Calculated properties

According to r2SCAN+rVV10, CdCl2-type CoCl2 (R-3m) has an E_f of -1.07 eV per atom. As measured, it has a formation enthalpy of -325.5 kJ/mol (CdCl2 type).
According to r²SCAN, orthorhombic NaTbHf2O6 (No. 44) has an E_f of -3.54 eV per atom.